MgNi2O3 (P-3m1), ε_biax = -3% in the (0001) plane
functional: PBEsol
remark: doubtful: the gap is so narrow that the bands may be inverted
orientationally averaged effective hole mass (harmonic average): 1.254 m_0